First-principles data

formula; symmetry; case; method; remark; computed band gap [eV]; observed
ScSb3Se4Te2; -; isolated sheet, uniaxial strain of +3% in the sheet plane, transverse to the shortest primitive vector; PBEsol; -; 0.72; -
cubic SrGeBr6; Fm-3m, No. 225; -; PBEsol; -; 0.22; -
orthorhombic CoTaSe5; Cmcm, No. 63; +2.25% uniaxial deformation along [100], cell otherwise fixed; rev-vdW-DF2; -; 0.00; -
cubic AlTi3N; Pm-3m, No. 221; ε_biax = +1.5% in the (111) plane; HSE06; -; 0.00; -
tetragonal GaBSb2; P-4m2, No. 115; -; r2SCAN; doubtful: the gap is so narrow that the bands may be crossed or inverted; 0.03; -
rhombohedral GeBi2Te4; R-3m, No. 166; -2.4% axial strain in the [11-20] direction; LDA; -; 0.60; unstrained GeBi2Te4 (R-3m): band gap = 0.2 eV (0 K)
orthorhombic TaMo2TiSi4; Pmm2, No. 25; ε_biax = -1.2% in the (100) plane; HSE06; -; 0.00; -
cubic SnCrSrPbO6; F-43m, No. 216; lattice fixed to that of BaSrCrSnO6; r2SCAN; -; 0.00; -
monoclinic PtHfSe2Te2; C2/m, No. 12; -; r2SCAN+rVV10; -; 0.00; -
orthorhombic FeSrN2; Cmce, No. 64; ε_biax = +1.5% in the (100) plane; r2SCAN+rVV10; -; 0.00; -
PbGeBr4; P2/m; -; optB88-vdW; -; 2.16; -
Ba2SrIn3Ge3H3; R3; on the lattice of Ba2SrIn3Sn3H3; HSE12; -; 0.52; -